compound & symmetry & case & method & remark & result & measured \\
\hline
Ru$_{4}$FeMnTi$_{2}$ & I4/mmm & - & PBEsol+DMFT & - & max. long-lived d moment (PM state) 3.268 μ_B; largest unscreened (instantaneous) d-shell local moment 3.510 μ_B & - \\
Sn$_{2}$AgMgSr & I-4m2 & +1.5% uniaxial deformation along [001] & OFR2 & - & electronic DOS in a window of about ±0.2 eV centered on the Fermi energy 0.220 states/eV per atom; energy difference ΔE with respect to the unstrained lattice 1.890 meV/atom; uniaxial tensile stress (negative in compression) 1.314 GPa & - \\
Sn3S5Te & P3m1 & - & rev-vdW-DF2 & doubtful: it includes the strain energy of another functional's geometry & ΔH$_{f}$ -0.4 eV per atom & - \\
AuAgS$_{2}$ & C2/m & under uniaxial strain of +2% in the [100] direction, other dimensions fixed & r2SCAN+D3(BJ) & - & average distance from each atom to its closest neighbor 2.393 Å; minimum first-shell distance around Ag 2.448 Å; longest Ag bond length in the first coordination shell 2.448 Å & - \\
InCu$_{2}$Ba$_{2}$ & Immm & - & PET-MAD-S 1.6 (machine-learned potential) & - & bulk modulus B 34 GPa & - \\
ZnRh$_{4}$Ge$_{2}$ & P4/mmm & - & r2SCAN+SOC & - & electronic DOS in a window of about ±0.2 eV centered on the Fermi energy 0.313 states/eV per atom & - \\
Ni$_{2}$VHfGe$_{4}$ & P4mm & - & DFT (PBEsol) & - & V/N 14 Å^3/atom & - \\
Ni$_{5}$SiP & P4/mmm & - & HSE06 hybrid DFT & - & ΔH$_{f}$ -0.5 eV per atom & - \\
RuHfZr$_{4}$ & P4/mmm & - & DFT-LDA & - & electronic DOS in a window of about ±0.2 eV centered on the Fermi energy 1.007 states/eV per atom & - \\
ZrCaN$_{2}$ & R-3m & under 1.5 GPa pressure & r2SCAN meta-GGA & - & ΔV/V$_{0}$ -0.841 % & - \\
Cu$_{4}$Na$_{2}$K$_{2}$TeSe$_{3}$ & Cm & - & r2SCAN+D3(BJ) & - & V/N 22 Å^3/atom & - \\
GaInAt$_{6}$ & C2 & - & DFT-LDA & - & ΔH$_{f}$ -0.5 eV per atom & - \\
Zn$_{2}$Cd$_{2}$S$_{3}$Se & Cmm2 & +2.4% uniaxial deformation along [010] & WC & - & energy difference ΔE with respect to the unstrained lattice 2.529 meV/atom; uniaxial tensile stress (negative in compression) 1.520 GPa & - \\
Sn$_{2}$ScY & Amm2 & - & HSE06 hybrid DFT & - & electronic DOS in a window of about ±0.2 eV centered on the Fermi energy 0.449 states/eV per atom; mean Fermi speed 5.581 10⁵ m/s; shear modulus (VRH average) 34.39 GPa; VRH Young's modulus 89.10 GPa; Poisson's ratio (Voigt–Reuss–Hill average) 0.295; longitudinal wave speed c$_{L}$ in a polycrystal 4.433 km s⁻¹ & - \\
Ni$_{3}$La$_{2}$P$_{4}$ & P-4m2 & - & PBEsol+DMFT & - & calculated band gap E$_{g}$ 0.0 eV & - \\
chalcopyrite ZnSiP2 & I-42d & -0.8% uniaxial strain along [100] & HLE17 & - & calculated band gap E$_{g}$ 2.3 eV & unstrained ZnSiP2 (I-42d): band gap 2.08 eV (300 K, pseudodirect, reflectance spectra) \\
Cd2ZnS2Te & P3m1 & - & Stillinger-Weber (force field) & without LO-TO splitting & highest Γ-point phonon frequency 408 cm-1 & - \\
Ge$_{3}$SiO$_{8}$ & Pmmm & - & rigid-ion Morse (force field) & - & V/N 9 Å^3/atom & - \\
chalcopyrite cadmium germanium phosphide & I-42d & -1% biaxial strain parallel to (001) & DFT (PBEsol) & - & calculated band gap E$_{g}$ 0.9 eV & CdGeP2 (chalcopyrite, I-42d): band gap 1.72 eV (300 K, direct, undoped) \\
Ga$_{3}$InP$_{3}$Sb & P3m1 & -1.6% biaxial strain parallel to (11-20) & PET-OMat-S (machine-learned potential) & - & V/N 24 Å^3/atom & - \\
PbGe$_{2}$Si$_{5}$ & P3m1 & - & DFT-LDA & - & lowest q = 0 optical phonon frequency ν$_{opt}$ (minus sign if imaginary) 40.68 cm-1 & - \\
BaSr3Mg2As4 & Cm & +1.5% uniaxial strain along [001] & r2SCAN meta-GGA & - & a 16.61 Å; lattice parameter b 4.455 Å; unit-cell edge length c 8.131 Å; theoretical density 4.132 g/cc; average distance from each atom to its closest neighbor 2.871 Å; minimum first-shell distance around Ba 3.173 Å & - \\
Rb3LaBr6 & R-3 & - & DFT (PBEsol) & - & ΔH$_{f}$ -2.0 eV per atom & - \\
Bi$_{6}$Ga$_{5}$In & P3m1 & -3% (0001) biaxial strain, out-of-plane dimension fixed & PET-OMAD-S (machine-learned potential) & - & energy difference ΔE with respect to the unstrained lattice 17.73 meV/atom; direction-averaged in-plane stress σ$_{ip}$ (positive for tension) -3.092 GPa & - \\